Computed values

Within PBE, ordered Mg₀.₅Cd₀.₅S [R3m, rhombohedral] is found to have a ρ of 3.412 g/cm³, a mean nearest-neighbour (NN) spacing of 2.489 Å, an a-axis lattice constant of 4.108 Å, a unit cell dimension c of 20.07 Å and an average distance from the S site to its 4 nearest neighbors of 2.514 Å.

In₃P₂As [Cm, monoclinic] was studied in r²SCAN, where its ρ equals 5.007 g/cm³, its mean nearest-neighbour (NN) spacing equals 2.570 Å, its a-axis lattice constant equals 15.65 Å, its unit cell dimension b equals 4.215 Å, its unit cell dimension c equals 10.05 Å and its angle β between the conventional lattice vectors a and c equals 105.7 degrees.